Computed values

Crystal; Symmetry; System; Method; Work function [eV]
BaBe2Ge2 (112); I4/mmm, #139; -; DFT-PBE; 3.4
Hf4NS (0001); P-6m2, #187; -; DFT-r2SCAN; 5.2
CeZr2Mo6 (0001); P-3m1, #164; -; DFT-PBE; 2.6
Ba2Ru3ZnP4 (001); P4/nmm, #129; -; r²SCAN+rVV10; 4.6
Cu3Te2; P4/nmm; (001) surface; DFT-r2SCAN; 4.9
Lu2Hf (100); C2/m, #12; -; DFT-r2SCAN; 2.9
Sc2RuAl (331); Fm-3m, #225; -; r²SCAN+rVV10; 3.5
NbSiSb; P4/nmm; (001) surface; r²SCAN+rVV10; 4.9
TlZrSe2; P-3m1; (0001) surface; r²SCAN+rVV10; 2.9
Hf2S; P63/mmc; (10-10) surface; DFT-r2SCAN; 4.2
SrPd2As2 (001); P4/mmm, #123; -; DFT-r2SCAN; 2.5
B1 lanthanum arsenide (100); -; -; DFT-PBE; 3.7
ThGa2 (11-20); P6/mmm, #191; -; DFT-PBE; 4.0
SrPt2Sb2; P4/nmm; (100) surface; DFT-r2SCAN; 4.0
Ti9Mo2Re6Cd2 (001); I4/mmm, #139; -; r²SCAN+rVV10; 3.9
Li2AuSn (110); F-43m, #216; -; DFT-PBE; 4.0